formula	case	functional	remark	result
a 4-atom Sb cluster on TiN(111), with a full layer of NH in the places of the next N	lowest form found, unreacted with the surface	DFT (PBEsol)	the same calculation in r2SCAN+rVV10 missed its lab check; an idealized termination	energy per atom to break the cluster up completely into isolated adatoms on the surface 2.33 eV; adatom detachment energy (one atom, final state an isolated adatom) 3.55 eV; cluster binding energy per atom with respect to atoms in vacuum (> 0 if bound) 2.69 eV; dissociation energy into adsorbed 2-atom and 2-atom clusters 2.97 eV
Co_2 on fully CH3-terminated Si(111) (one CH3 on each top Si atom)	most favorable adsorption geometry found, cluster unreacted with the surface	r2SCAN+rVV10	this method missed its lab check; an atom lies within the surface; may include a change of the surface itself; a much lower form may have been missed; the flat form isn't level	energy per atom to break the cluster up completely into isolated adatoms on the surface 0.33 eV; adatom detachment energy (one atom, final state an isolated adatom) 0.65 eV